Calculated properties

At the RPBE//rev-vdW-DF2 level, C₂H₄/Mo(111) (remark: the same calculation in rev-vdW-DF2 missed its lab check on binding energies) shows a harmonic free energy of adsorption at 10 Pa (200 °C) of 0.37 eV, a harmonic free energy of adsorption at 10 Pa (300 °C) of 0.62 eV and a harmonic free energy of adsorption at 10 Pa (400 °C) of 0.86 eV. According to r²SCAN+rVV10//rev-vdW-DF2, cyclo[CH2CH2CH2CH2CH2CH2CH2CH2] adsorbed on Ir(111) (remark: the same calculation in rev-vdW-DF2 missed its lab check on binding energies) has a harmonic free energy of adsorption at 10 Pa (200 °C) of 0.13 eV, a harmonic free energy of adsorption at 10 Pa (300 °C) of 0.38 eV and a harmonic free energy of adsorption at 10 Pa (400 °C) of 0.64 eV. According to optB88-vdW//rev-vdW-DF2, SiHCl₃ adsorbed on C49 TiSi₂(021) with Si termination (a < c < b setting) (remark: the same calculation in rev-vdW-DF2 missed its lab check on binding energies) has a harmonic free energy of adsorption at 10 Pa (200 °C) of 0.74 eV, a harmonic free energy of adsorption at 10 Pa (300 °C) of 0.98 eV and a harmonic free energy of adsorption at 10 Pa (400 °C) of 1.21 eV. At the r²SCAN+rVV10//rev-vdW-DF2 level, the cyclo[C(CCH₂)CHCHCHCH] ring on Ni-terminated Ni₂Si(100), δ phase, axes ordered b < a < c (remark: the same calculation in rev-vdW-DF2 missed its lab check on binding energies) shows a harmonic free energy of adsorption at 10 Pa (200 °C) of -1.86 eV, a harmonic free energy of adsorption at 10 Pa (300 °C) of -1.56 eV and a harmonic free energy of adsorption at 10 Pa (400 °C) of -1.26 eV. At the optB88-vdW//rev-vdW-DF2 level, AlCpI2 adsorbed on Al/Ir-terminated IrAl(110) (remark: the same calculation in rev-vdW-DF2 missed its lab check on binding energies; some starts fell apart, so it may be short-lived) shows a harmonic free energy of adsorption at 10 Pa (200 °C) of -1.87 eV, a harmonic free energy of adsorption at 10 Pa (300 °C) of -1.54 eV and a harmonic free energy of adsorption at 10 Pa (400 °C) of -1.22 eV. According to r²SCAN+rVV10//rev-vdW-DF2, SiBr2 adsorbed on Si-terminated TiSi(210) (axes b < c < a) (remark: the same calculation in rev-vdW-DF2 missed its lab check on binding energies) has a harmonic free energy of adsorption at 10 Pa (200 °C) of -1.51 eV, a harmonic free energy of adsorption at 10 Pa (300 °C) of -1.25 eV and a harmonic free energy of adsorption at 10 Pa (400 °C) of -0.99 eV. At the rev-vdW-DF2 level, C2H6 adsorbed on Co/Si-terminated CoSi2(110) (remark: this method missed its lab check on binding energies) shows a harmonic free energy of adsorption at 10 Pa (200 °C) of 0.71 eV, a harmonic free energy of adsorption at 10 Pa (300 °C) of 0.90 eV and a harmonic free energy of adsorption at 10 Pa (400 °C) of 1.09 eV. At the rev-vdW-DF2 level, Rh(C₂H₄)₂(acac) adsorbed on the Rh(211) surface (acac: acetylacetonate) (remark: this method missed its lab check on binding energies) shows a harmonic free energy of adsorption at 10 Pa (200 °C) of -1.29 eV, a harmonic free energy of adsorption at 10 Pa (300 °C) of -0.97 eV and a harmonic free energy of adsorption at 10 Pa (400 °C) of -0.65 eV. According to rev-vdW-DF2, AlCl/Cu(111) (remark: this method missed its lab check on binding energies) has a harmonic free energy of adsorption at 10 Pa (200 °C) of -0.98 eV, a harmonic free energy of adsorption at 10 Pa (300 °C) of -0.76 eV and a harmonic free energy of adsorption at 10 Pa (400 °C) of -0.53 eV. According to RPBE//rev-vdW-DF2, HF surface species on a TaSi₂(10-12) slab with silicon termination (remark: the same calculation in rev-vdW-DF2 missed its lab check on binding energies) has a harmonic free energy of adsorption at 10 Pa (200 °C) of 0.85 eV, a harmonic free energy of adsorption at 10 Pa (300 °C) of 1.03 eV and a harmonic free energy of adsorption at 10 Pa (400 °C) of 1.21 eV. According to r²SCAN+rVV10//rev-vdW-DF2, SiO adsorbed on Mo/Si-terminated tetragonal MoSi2(110) (remark: the same calculation in rev-vdW-DF2 missed its lab check on binding energies) has a harmonic free energy of adsorption at 10 Pa (200 °C) of -1.43 eV, a harmonic free energy of adsorption at 10 Pa (300 °C) of -1.17 eV and a harmonic free energy of adsorption at 10 Pa (400 °C) of -0.92 eV. At the r²SCAN+rVV10//rev-vdW-DF2 level, cyclic CH(CH₂CH₃)CH₂CH₂CH₂CH₂ adsorbed on Si-terminated NiSi₂(111) (remark: the same calculation in rev-vdW-DF2 missed its lab check on binding energies) shows a harmonic free energy of adsorption at 10 Pa (200 °C) of 0.71 eV, a harmonic free energy of adsorption at 10 Pa (300 °C) of 0.96 eV and a harmonic free energy of adsorption at 10 Pa (400 °C) of 1.21 eV. At the RPBE//rev-vdW-DF2 level, CH₃N(CH₃)CH₂CH₂NCH₂ adsorbed on the Ni/Si-terminated NiSi(111) surface (remark: the same calculation in rev-vdW-DF2 missed its lab check on binding energies) shows a harmonic free energy of adsorption at 10 Pa (200 °C) of 0.65 eV, a harmonic free energy of adsorption at 10 Pa (300 °C) of 0.98 eV and a harmonic free energy of adsorption at 10 Pa (400 °C) of 1.31 eV. At the rev-vdW-DF2 level, AlH2I adsorbed on Al/Sc-terminated Al3Sc(111) (remark: this method missed its lab check on binding energies; some starts fell apart, so it may be short-lived) shows a harmonic free energy of adsorption at 10 Pa (200 °C) of -0.64 eV, a harmonic free energy of adsorption at 10 Pa (300 °C) of -0.39 eV and a harmonic free energy of adsorption at 10 Pa (400 °C) of -0.13 eV. At the rev-vdW-DF2 level, AlH2I adsorbed on Al/Rh-terminated RhAl(110) (remark: this method missed its lab check on binding energies; a bond is so stretched that an adsorbate may be little more than its pieces; some starts fell apart, so it may be short-lived) shows a harmonic free energy of adsorption at 10 Pa (200 °C) of -1.98 eV, a harmonic free energy of adsorption at 10 Pa (300 °C) of -1.74 eV and a harmonic free energy of adsorption at 10 Pa (400 °C) of -1.49 eV. According to rev-vdW-DF2, Al(C₂H₅)F₂ adsorbed on the Al/Co-terminated CoAl(110) surface (remark: this method missed its lab check on binding energies) has a harmonic free energy of adsorption at 10 Pa (200 °C) of -0.38 eV, a harmonic free energy of adsorption at 10 Pa (300 °C) of -0.10 eV and a harmonic free energy of adsorption at 10 Pa (400 °C) of 0.18 eV.